Computed values

compound, system, method, remark, "binding energy (positive if bound) relative to a free NH radical, charge +2 before and after [eV]"
V_O + NH complex near the a-HfO2/a-In2O3 interface, 2.0 Å into the amorphous HfO2 from interface 1, HISS, one site in one model; a lower state of another sort isn't counted; a lower structure may be missing; the passivant doesn't stay bonded at the defect; includes a wider rearrangement of the stack; not checked against measurements, 2.40